Computed values

Task: estimate the HSE06-D3(BJ)//r2SCAN+rVV10 result for the etch step (*N)3SiF + HCl(g) → (*N)2SiClF + *NH (HCl breaking the Si-N back bond) on F/NH-terminated a-Si₃N₄ (4.3 F/nm², 4.3 NH/nm²) (at the Si atom initially bonded to one F (1.58 Å) and three N (1.73, 1.77, 1.80 Å), 1.77 Å bond cleaved, 1.16 nm² surface cell) (remark: one patch of a glass that a learned potential made; one site of one small amorphous model; the surface is metastable, as it has a lower form).
Answer: theoretical HOMO–LUMO gap of the thin slab before the step, including surface states 4.96 eV, E_HOMO − E_vac of the slab before reaction -6.93 eV and lowest unoccupied level of the slab relative to the vacuum level before reaction -1.96 eV

Q: What does HSE06-D3(BJ)//r2SCAN+rVV10 give for the reaction O-H* + SiH2(NEt2)2 → O-SiH(NEt2)2* + H2 (first ligand exchange) on hydroxylated α-cristobalite SiO₂(101) (single silanols, 4.9 OH/nm²) (cell area 1.63 nm²)?
A: The theoretical HOMO–LUMO gap of the thin slab before reaction (including surface states) is 7.75 eV, the E_HOMO − E_vac of the slab before the reaction step is -9.20 eV, the slab LUMO energy relative to vacuum before the reaction step is -1.44 eV, the theoretical band gap Eg of the thin slab with surface states at the transition-state geometry is 4.89 eV, the theoretical final-state band gap Eg of the thin slab (with surface states, without any gas-phase product) is 4.98 eV and the E_HOMO (slab, vs. vacuum, after reaction, any gas product removed) is -5.84 eV.

Task: estimate the HSE06-D3(BJ)//r2SCAN+rVV10 result for the etch step (*Si)2(*SiF)SiF + F2(g) → (*Si)(*SiF)SiF2 + *SiF (F2 breaking the Si-Si back bond; doped with As; As in place of a subsurface Si, two bonds from the site) on fluorine-passivated Si(100)-2×1 surface with one fluorine atom on each dimer atom (cell area 1.18 nm²) (remark: a state is metallic, and so sensitive to the k-mesh; its electronic state is in doubt; its k-points omit Γ, so the gap may be too wide).
Answer: theoretical HOMO–LUMO gap of the thin slab before the step, including surface states 0.00 eV